Computed values

triclinic V4O3F9 (P1) was studied in DFT-HSE06, where its calculated smallest direct gap equals 2.36 eV.

Within DFT-r2SCAN, DyPt2Ge2 (P4/nmm) is found to have a reflectivity at 450 nm of 39 %, a reflectivity at 550 nm of 46 %, a reflectivity at 633 nm of 56 % and a reflectivity at 650 nm of 56 %.

Within DFT-r2SCAN, NiPdB (P21/m) is found to have a ⟨q_Bader⟩(Ni) of 0.16 e, a ⟨q_Bader⟩(Pd) of -0.12 e and a ⟨q_Bader⟩(B) of -0.05 e.

Within DFT-HSE06, hexagonal Ti3SbTe3 (P63/m) is found to have a max. abs. magnetic moment per Ti atom (within atomic spheres) of 0.83 μ_B.

monoclinic CaZr4S8 (C2/m) was studied in DFT-r2SCAN, where its elastic shear modulus equals 26.1 GPa, its elastic modulus equals 65.6 GPa, its Poisson coefficient equals 0.26, its crystallographic density Dx equals 3.47 g/cm^3, its hydrostatic bulk modulus equals 40.7 GPa and its universal anisotropy factor AU equals 1.7.

tetragonal ordered Sr0.5Ca0.5O (I41/amd) was studied in DFT-r2SCAN, where its electron occupation of the 2p subshell per oxygen atom equals 5.4 and its centre of gravity of the occupied O 2p states with respect to the top of the valence band equals -0.91 eV.

Within r2SCAN+rVV10, KNa2NbBr8 (P-1) is found to have a hole mass 16° off [10−1] of 5.3 m₀, a hole mass 20° off [1−11] of 9.2 m₀ and a hole mass 22° off [111] of 12 m₀.

rhombohedral Na3Cr3SiS8 (R-3m) was studied in r2SCAN shifted to the HSE06 gap, where its calculated onset–gap separation (E_onset − E_gap) equals 0.48 eV, its direct absorption onset at α = 10 μm⁻¹ equals 2.88 eV, its linear absorption coefficient (direct transitions, 589 nm) equals 0.00 per μm and its η_max of an ideal 0.5 μm thick solar cell (direct transitions only) equals 11.3 %.